DFT results

[r2SCAN+rVV10] SiO₂(0001) (α-quartz) with a surface hydroxyl density of 9.7 nm⁻² in the form of geminal silanols, etch step (*O)SiF3 + HF(g) → *OH + SiF4(g) (HF breaking the last Si-O back bond; once the site has reacted with 1 HF), A = 1.44 nm² per surface cell: O-H distance of the newly formed bond in the product = 0.98 Å